Computed values

optPBE-vdW run on Fe3 Zn1 (space group Fm3̄m, #225) finished: enthalpy of formation = 0.1 eV atom⁻¹
MACE-MPA-0 (machine-learned potential) run on Fe5 Si7 (space group I4mm, #107) finished: enthalpy of formation = -0.3 eV atom⁻¹
MACE-MPA-0 (machine-learned potential) run on Ba2 P3 Pd3 (space group Immm, #71) finished: enthalpy of formation = -0.8 eV atom⁻¹
PET-OMat-S (machine-learned potential) run on Ir1 Mo4 Ni2 Rh1 (space group P4/mmm, #123) finished: enthalpy of formation = -0.1 eV atom⁻¹
DFT (PBEsol) run on Br4 Cs2 F2 S1 (space group I4/mmm, #139) finished: enthalpy of formation = -1.4 eV atom⁻¹
TPSS run on Cl5 Cs2 In1 (space group P4/mmm, #123) (remark: doubtful: it includes the strain energy of another functional's geometry) finished: enthalpy of formation = -1.7 eV atom⁻¹
DFT (PBEsol) run on Ga2 In2 N5 Sc1 (space group R3m, #160) finished: enthalpy of formation = -0.5 eV atom⁻¹
hybrid DFT (HSE06) run on In2 Pb1 Se2 Te2 (space group I4̄m2, #119) (remark: doubtful: it includes the strain energy of another functional's geometry) finished: enthalpy of formation = -0.3 eV atom⁻¹
DFT (PBEsol) run on As6 Nb1 O12 (space group R3̄, #148) finished: enthalpy of formation = -1.5 eV atom⁻¹
PET-OMat-S (machine-learned potential) run on Cd1 Cr1 Pt2 (space group P4/mmm, #123) finished: enthalpy of formation = -0.2 eV atom⁻¹
DFT (r2SCAN) run on Hg3 Mn3 Se2 Te4 (space group P3m1, #156) (remark: doubtful: it includes the strain energy of another functional's geometry) finished: enthalpy of formation = -0.4 eV atom⁻¹
LAK run on Au1 Bi4 Pd2 (space group R3̄m, #166) (remark: doubtful: it includes the strain energy of another functional's geometry) finished: enthalpy of formation = 0.0 eV atom⁻¹
RPA@r²SCAN run on As2 O2 Pt1 (space group R3̄m, #166) finished: enthalpy of formation = -0.1 eV atom⁻¹
vdW-DF-C09 run on Mo1 S7 Te1 W3 (space group P3m1, #156) (remark: doubtful: it includes the strain energy of another functional's geometry) finished: enthalpy of formation = -1.0 eV atom⁻¹
RPA@r²SCAN run on Cu2 Ta1 (space group Fmmm, #69) finished: enthalpy of formation = 0.1 eV atom⁻¹
MACE-MPA-0 (machine-learned potential) run on Co1 Te1 Y3 (space group P2₁/m, #11) finished: enthalpy of formation = -0.7 eV atom⁻¹
DFT (r2SCAN) run on Al3 Co1 Si2 Y3 (space group P6̄2m, #189) finished: enthalpy of formation = -0.7 eV atom⁻¹
PET-MAD-S 1.6 (machine-learned potential) run on F6 Ge1 Sr1 (space group R3̄m, #166) finished: enthalpy of formation = -3.4 eV atom⁻¹
DFT (PBEsol) run on Se5 Ti3 (space group C2/c, #15) finished: enthalpy of formation = -1.2 eV atom⁻¹
DFT (r2SCAN) run on Cd2 Mg1 Te4 Zn1 (space group P4̄2m, #111) finished: enthalpy of formation = -0.7 eV atom⁻¹
SevenNet-l3i5 (machine-learned potential) run on Co3 Ni1 Si4 Ta2 (space group C222, #21) finished: enthalpy of formation = -0.5 eV atom⁻¹
r²SCAN+SOC run on Cl4 Cs2 I2 W1 (space group I4/mmm, #139) finished: enthalpy of formation = -1.4 eV atom⁻¹
DFT (r2SCAN) run on Al4 Nb2 Zr1 (space group I4/mmm, #139) finished: enthalpy of formation = -0.5 eV atom⁻¹
DFT (PBEsol) run on Al2 Ga4 P1 Sb5 (space group P3m1, #156) finished: enthalpy of formation = -0.1 eV atom⁻¹
DFT (r2SCAN) run on F6 In1 Sr1 V1 (space group P312, #149) finished: enthalpy of formation = -3.2 eV atom⁻¹
SevenNet-l3i5+D3(BJ) (machine-learned potential) run on Sn3HfO8 (space group C222) finished: enthalpy of formation = -2.1 eV atom⁻¹
vdW-DF-C09 run on Ag4 Te4 Ti1 (space group I4̄2m, #121) (remark: doubtful: it includes the strain energy of another functional's geometry) finished: enthalpy of formation = -0.1 eV atom⁻¹
r²SCAN+rVV10 run on Cu3 Ir1 Y2 (space group R3̄m, #166) finished: enthalpy of formation = -0.4 eV atom⁻¹
hybrid DFT (HSE06) run on Ga1 Pd2 S3 (space group Cm, #8) (remark: doubtful: it includes the strain energy of another functional's geometry) finished: enthalpy of formation = -0.5 eV atom⁻¹
WC run on Ag1 Au1 Cs6 Se2 (space group P6̄m2, #187) (remark: doubtful: it includes the strain energy of another functional's geometry) finished: enthalpy of formation = -0.5 eV atom⁻¹
OFR2 run on Al1 Co2 Nb1 Ru2 (space group Imm2, #44) (remark: doubtful: it includes the strain energy of another functional's geometry) finished: enthalpy of formation = -0.1 eV atom⁻¹
r²SCAN+D3(BJ) run on In1 S2 Sb3 Te4 (space group Pm, #6) finished: enthalpy of formation = -0.2 eV atom⁻¹